first transition state in the aqueous cleavage of the B-N bond of B(OH)2-NHBH2 (a cluster model of boron nitride) by water, 3 further explicit waters, in pure water, associative path; at this point: B-O forms; B3LYP-D4/C-PCM; boron–nitrogen separation along the bond to the leaving group: 1.491 Å; abs(ν_imag): 181 1/cm; interatomic distance r(B-O) for the developing bond: 1.867 Å; angle θ between the incipient bond and the bond to the leaving group (LG): 101 deg